Simulation summary

According to HSE06 on r2SCAN geometries, a Zn atom (bonded to 4 O; 2.65 Å from the defect) at interstitial H (charge +1; as a hydroxyl; nearest metals Zn at 2.4 Å, In at 2.5 Å, Zn at 2.7 Å, In at 2.7 Å and Ga at 3.0 Å) in amorphous mixed oxide of indium, gallium and zinc in the atomic proportions 2:1:3 (remark: such values missed their lab check; a learned potential made the glass; includes a lasting rearrangement of the glass) has a quadrupole coupling C_Q of ⁶⁷Zn of 22.6 MHz.
At the r2SCAN level, a Zn atom (bonded to 3 O; to 4 O without the defect; 1.70 Å from the defect) at an O vacancy (charge 0; the missing O was bonded to 4 Zn; nearest metals Zn at 1.4 Å, Zn at 1.6 Å, Zn at 1.7 Å, Zn at 2.3 Å and Zn at 3.1 Å) in non-crystalline In-Zn oxide of metal composition In:Zn = 1:2 (remark: such values missed their lab check; a learned potential made the glass) shows a quadrupole coupling C_Q of ⁶⁷Zn of 35.8 MHz and a field-gradient asymmetry η of 0.23.
At the HSE06 on r2SCAN geometries level, a Zn atom (bonded to 4 O; 3.41 Å from the defect) at an O vacancy (charge +2; the missing O was bonded to 3 In and 1 Ga; nearest metals In at 2.4 Å, In at 2.5 Å, Ga at 2.6 Å, In at 2.8 Å and Zn at 3.4 Å) in amorphous In-Ga-Zn oxide (In:Ga:Zn = 5:1:6) (remark: such values missed their lab check; a learned potential made the glass) shows a quadrupole coupling C_Q of ⁶⁷Zn of 17.4 MHz.
At the LAK on r2SCAN geometries level, a Zn atom (bonded to 4 O; 2.35 Å from the defect) at interstitial H (charge -1; as a hydroxyl; nearest metals Zn at 2.4 Å, Zn at 2.4 Å, Zn at 2.4 Å, Zn at 2.6 Å and Zn at 2.7 Å) in non-crystalline In-Zn oxide of metal composition In:Zn = 1:5 (remark: such values missed their lab check; a learned potential made the glass; metals trap two of the electrons, and in HSE06 such forms are almost never as stable as charge +1; includes a lasting rearrangement of the glass; the sign means little, as η is near 1) shows a quadrupole coupling C_Q of ⁶⁷Zn of 21.9 MHz.
According to LAK on r2SCAN geometries, a Zn atom (bonded to 4 O; 2.41 Å from the defect) at interstitial H (charge +1; as a hydroxyl; nearest metals Zn at 2.3 Å, Zn at 2.3 Å, Zn at 2.4 Å, Zn at 2.6 Å and Zn at 2.9 Å) in non-crystalline Ga-Zn oxide of metal composition Ga:Zn = 1:5 (remark: such values missed their lab check; a learned potential made the glass) has a quadrupole coupling C_Q of ⁶⁷Zn of -29.4 MHz.
At the HSE06 on r2SCAN geometries level, a Zn atom (bonded to 4 O; 3.53 Å from the defect) at an O vacancy (charge 0; the missing O was bonded to 2 Ga and 2 Zn; nearest metals Ga at 1.5 Å, Zn at 1.5 Å, Ga at 1.9 Å, Zn at 2.9 Å and Ga at 3.5 Å) in non-crystalline Ga-Zn oxide of metal composition Ga:Zn = 1:2 (remark: such values missed their lab check; a learned potential made the glass) shows a quadrupole coupling C_Q of ⁶⁷Zn of 36.3 MHz.
At the r2SCAN with semicore states level, a Zn atom (bonded to 4 O at 1.89 to 2.14 Å) in non-crystalline Ga-Zn oxide of metal composition Ga:Zn = 1:1 (sample 3, generated by quenching, no defect introduced) (remark: such values missed their lab check; a learned potential made the glass) shows a quadrupole coupling C_Q of ⁶⁷Zn of 18.3 MHz.
According to r2SCAN, a Zn atom (bonded to 5 O; 2.54 Å from the defect) at interstitial H (charge +1; as a hydroxyl; nearest metals Ga at 2.2 Å, Zn at 2.4 Å, Zn at 2.4 Å, Zn at 2.5 Å and In at 2.7 Å) in amorphous InGaZnO4 (cooled at 3 K/ps) (remark: such values missed their lab check; a learned potential made the glass) has a quadrupole coupling C_Q of ⁶⁷Zn of -10.8 MHz and a field-gradient asymmetry η of 0.67.
At the r2SCAN level, a Zn atom (bonded to 4 O; 3.45 Å from the defect) at an O vacancy holding one H (charge +1; as H on metal; the missing O was bonded to 4 Zn; nearest metals Zn at 1.9 Å, Zn at 2.0 Å, Zn at 2.1 Å, Zn at 2.7 Å and Zn at 3.4 Å) in non-crystalline In-Zn oxide of metal composition In:Zn = 1:3 (remark: such values missed their lab check; a learned potential made the glass) shows a quadrupole coupling C_Q of ⁶⁷Zn of 19.1 MHz and a field-gradient asymmetry η of 0.82.
According to r2SCAN, a Zn atom (bonded to 4 O; 3.76 Å from the defect) at an O vacancy holding two H (charge 0; as two H on metals; the missing O was bonded to 1 Ga and 3 Zn; nearest metals Ga at 1.6 Å, Zn at 2.1 Å, Zn at 2.2 Å, Zn at 2.7 Å and Zn at 3.4 Å) in amorphous In-Ga-Zn oxide (In:Ga:Zn = 1:3:6) (remark: such values missed their lab check; a learned potential made the glass) has a quadrupole coupling C_Q of ⁶⁷Zn of 14.5 MHz and a field-gradient asymmetry η of 0.29.